| Compound | Space group | Case | Theory | Remark | Mean velocity of electrons over their first 50 nm at 20 kV/cm [10⁷ cm/s] | Electron mobility along the field by Monte Carlo [cm²/(V s)] |
|---|---|---|---|---|---|---|
| gamma-InSe | R3m | bands: hse06, direction: fastest, kelvin: 300, field: 20, length: 50, height: 1.4 | ensemble Monte Carlo (on r2SCAN's valleys corrected by HSE06, with an input set by hand) | with an input chosen by hand | 1.47 | 1400 |
| GaInP2 | No. 156 | bands: hse06, direction: fastest, kelvin: 300, field: 20, length: 50 | ensemble Monte Carlo (on r2SCAN's valleys corrected by HSE06) | - | 1.80 | 3300 |